DFT results

* Pt2Al3 (space group P-3m1, trigonal): GGA-PBEsol lowest Γ-point phonon frequency excluding acoustic modes (imaginary reported as negative) 110.5 1/cm
* Pb2Sc2Se5 (space group P-3m1, trigonal), P-3m1 ordering, 43% unlike pairs: rev-vdW-DF2 formation enthalpy -1.11 eV atom⁻¹
* PdNi (space group P-3m1, trigonal), biaxially strained by -3% in the (0001) plane: MEAM (force field) V/N 12.6 Å^3/atom
* Cd2CuO3 (space group Immm), +0.5% biaxial strain in the (100) plane: GGA-PBEsol lattice parameter along the a axis 3.147 Å, length of lattice vector b 3.780 Å, c lattice constant 12.19 Å, theoretical density 7.704 g/cc, average nearest-neighbor distance ⟨d_NN⟩ 2.042 Å, shortest Cu–X distance (X in the first shell) 1.890 Å
* Si2N2O (space group Cmc21), -3% biaxial strain in the (001) plane: MACE-MPA-0 (machine-learned potential) ΔE vs. the undeformed cell 19.53 meV atom⁻¹, half-trace of the in-plane stress tensor (compression negative) -8.156 GPa
* In4N3Sb (space group P3m1): LAK (remark: doubtful: it includes the strain energy of another functional's geometry) formation enthalpy -0.04 eV atom⁻¹
* GaInAsSb (space group Pmm2, orthorhombic), uniaxial strain ε = -1% along [010]: PET-OMat-S (machine-learned potential) ΔE vs. the undeformed cell 0.676 meV atom⁻¹, uniaxial stress (+ tensile, − compressive) -0.721 GPa
* RuFeS4 (space group P2/m, monoclinic): HSE calculated smallest direct gap 2.311 eV
* NbTi3Si4 (space group Pmmm, orthorhombic): SevenNet-l3i5 (machine-learned potential) (remark: without LO-TO splitting) highest optical phonon frequency at Γ 348 1/cm
* Heusler TiRu2Al (space group Fm-3m): GGA-PBEsol density of states N(E) averaged over approximately E_F ± 0.2 eV 0.879 states/eV per atom, Fermi velocity averaged over the Fermi surface 3.428 10⁵ m/s, VRH shear modulus G 100.5 GPa, VRH Young's modulus 263.0 GPa, elastic stiffness constant C11 359.6 GPa, elastic stiffness constant C12 163.0 GPa
* VSi (space group Cmmm, orthorhombic): GGA-PBEsol (remark: doubtful: it includes the strain energy of another functional's geometry) formation enthalpy -0.39 eV atom⁻¹
* Pb2HgTe3 (space group Imm2, orthorhombic), fixed Cd2HgTe3 cell: GGA-PBE density of states N(E) averaged over approximately E_F ± 0.2 eV 0.392 states/eV per atom